Computed values

Task: estimate the LAK on r2SCAN geometries result for an O atom (bonded to 1 Ga and 2 Zn; 3.76 Å from the defect) at an O vacancy (charge 0; the missing O was bonded to 1 Ga and 2 Zn; nearest metals Ga at 1.4 Å, Zn at 1.6 Å, Zn at 2.2 Å, Ga at 3.1 Å and Ga at 3.5 Å) in a-GaZnO (Ga:Zn = 1:1) (remark: such values missed their lab check; a learned potential made the glass).
Answer: C_Q(¹⁷O) 4.27 MHz

Task: estimate the PBEsol on HSE06 geometries result for a P-on-O substitution in rock-salt magnesium monoxide (charge +2, spin 1/2, about C2 symmetry, nucleus: O with 6 Mg at 2.09 to 2.18 Å, 2.84 Å from the atom with the most spin, mean of 2 alike) (remark: this charge is never the stable one).
Answer: a_iso(¹⁷O) -7.71 MHz, ¹⁷O anisotropic HFCC A_aniso (A∥ = A_iso + 2A_aniso) -6.75 MHz, ¹⁷O nuclear quadrupole coupling e²Qq/h -0.89 MHz and spin density integrated over the atom's Voronoi cell 0.042 electrons

Task: estimate the DD-PBE0 on HSE06 geometries result for a La-on-Al substitution in sapphire (aluminum(III) oxide) (charge +2, spin 1, about C1 symmetry, nucleus: O with 3 Al at 1.87 to 1.95 Å, 1 O at 2.10 Å and 1 La at 2.23 Å, 2.1 Å from the atom with the most spin).
Answer: a_iso(¹⁷O) -40.2 MHz, ¹⁷O anisotropic HFCC A_aniso (A∥ = A_iso + 2A_aniso) -31.4 MHz, ¹⁷O nuclear quadrupole coupling e²Qq/h -5.58 MHz and spin density integrated over the atom's Voronoi cell 0.365 electrons

Q: What does r²SCAN give for a freestanding (100) thin film (t = 0.56 nm) of PtSi (platinum monosilicide) (Pnma) (8 atomic layers, both faces Si-terminated and cut 0.96 Å above the next Pt layer, 300 K, current along [010]) (remark: not checked against measurements)?
A: The ballistic-limit G/W (chemical potential shift Δμ = -0.2 eV) is 5.81 G₀/nm, the ballistic-limit G/W (chemical potential shift Δμ = -0.1 eV) is 6.14 G₀/nm, the ballistic-limit G/W (chemical potential shift Δμ = +0.1 eV) is 4.61 G₀/nm and the ballistic-limit G/W (chemical potential shift Δμ = +0.2 eV) is 4.44 G₀/nm.

Task: estimate the HSE06 ΔSCF on r2SCAN+rVV10 geometries result for a surface Hf atom (bonded to 4 F and 4 O; 2.3 Å below the adsorbate-free surface's top heavy atom) beside intact adsorbed MoO2Cl2 on fluorinated monoclinic HfO2(-111), with 18.3 F per nm² (coverage 0.76 per nm²) (remark: its lab check passed, but had no case like this; the surface is metastable, as it has a lower form; its calibration, in a metal, may not carry over; a bond of the surface opens; less sure for a transition metal in a compound).
Answer: hafnium 4f7/2 ionisation energy referred to the adsorbate-free surface's vacuum level after calibration against a single measured line 25.03 eV

Q: What does rev-vdW-DF2 give for CH₃CHCH(a) → CH₂CHCH(a) + H(a) on the Cu(111) facet (remark: this method missed its lab check)?
A: The intrinsic activation energy of the surface step, from the adsorbed reactant is 1.16 eV.

Task: estimate the one-shot HSE06 on r2SCAN+rVV10 orbitals and geometries result for an unsupported slab model of β-Ga₂O₃(100) built from 6 cation layers of the C2/m crystal (indexed on a 12.2 × 3.0 × 5.8 Å cell, at +2% biaxial strain, bare) (remark: not checked against measurements; the k-mesh can miss a band edge).
Answer: mean electron affinity χ of the two faces, referenced to the bulk conduction band minimum 4.12 eV

Q: What does HSE06 on r2SCAN geometries give for an O atom (bonded to 1 In, 1 Ga and 2 Zn; 2.67 Å from the defect) at interstitial H (charge +1; as a hydroxyl; nearest metals Zn at 2.4 Å, Ga at 2.5 Å, Zn at 2.7 Å, Zn at 2.7 Å and Zn at 2.7 Å) in amorphous In-Ga-Zn-O (In:Ga:Zn = 1:1:4) (remark: such values missed their lab check; a learned potential made the glass; includes a lasting rearrangement of the glass)?
A: The C_Q(¹⁷O) is 3.68 MHz.

Task: estimate the ωB97M-V//ωB97X-D3(BJ) result for the gas-phase DEA pathway from Si(OH)₂ to the fragment anion OH⁻ and its neutral counterpart Si(OH) (remark: not checked against measurements).
Answer: thermochemical threshold at 0 K 3.71 eV

Task: estimate the HSE06-D3(BJ) on r2SCAN+rVV10 geometries result for monolayer HfSe₂ on monolayer GaSe in parallel alignment, on sliding from AbbA BcA to AbbA CaB registry (sites lettered from the bottom, anions in capitals, strained to a common lattice) (remark: not checked against measurements).
Answer: change in the electrostatic potential step (top vacuum minus bottom vacuum) 67.5 mV and switchable P_2D (half the absolute change in vertical dipole per area) 0.299 pC/m

Q: What does r2SCAN + spin-orbit coupling give for alpha-LuAlB₄ (r2SCAN structure, axes c < a < b)?
A: The specific Sharvin conductance, (111) plane is 0.409 ×10¹⁵ S/m².

Task: estimate the r²SCAN result for CuAu-type MgIn (r2SCAN structure).
Answer: ρ₀λ product along a (constant mean free path approximation) 7.77 ×10⁻¹⁶ Ω m², ρλ along the c axis at constant λ 8.75 ×10⁻¹⁶ Ω m² and constant-mean-free-path ρλ (harmonic mean over the three principal axes) 8.07 ×10⁻¹⁶ Ω m²